Calculated properties

ZnSe, Ti in an interstitial position
functional: DFT (r2SCAN)
remark: the spin is unsure; a lower state may be missing
Ti local moment for q = +1 (PAW sphere): 1.96 Bohr magnetons

4H-SiC (space group P63mc), interstitial Ti
functional: DFT (r2SCAN)
remark: the spin is unsure; a lower state may be missing
Ti local moment for q = +2 (PAW sphere): 1.17 Bohr magnetons
Ti local moment for q = +1 (PAW sphere): 1.57 Bohr magnetons
Ti local moment for q = 0 (PAW sphere): 1.04 Bohr magnetons

trigonal YOF, Ti in an interstitial position
functional: DFT (r2SCAN)
remark: the spin is unsure; a lower state may be missing
Ti local moment for q = +2 (PAW sphere): 1.57 Bohr magnetons
Ti local moment for q = +1 (PAW sphere): 0.81 Bohr magnetons

hexagonal La2O3, Ti atom occupying a La lattice site
functional: DFT (r2SCAN)
remark: the spin is unsure
Ti local moment for q = -2 (PAW sphere): 0.84 Bohr magnetons
Ti local moment for q = -4 (PAW sphere): 0.32 Bohr magnetons

HfZrO4 (space group P21), interstitial Ti, an ordered alloy
functional: DFT (r2SCAN)
remark: the spin is unsure; a lower state may be missing; this charge state isn't settled
Ti local moment for q = +3 (PAW sphere): 0.64 Bohr magnetons
Ti local moment for q = +2 (PAW sphere): 1.23 Bohr magnetons
Ti local moment for q = +1 (PAW sphere): 0.66 Bohr magnetons

t-HfO2, Ti in an interstitial position
functional: DFT (r2SCAN)
remark: the spin is unsure; a lower state may be missing
Ti local moment for q = +2 (PAW sphere): 1.32 Bohr magnetons
Ti local moment for q = +1 (PAW sphere): 0.66 Bohr magnetons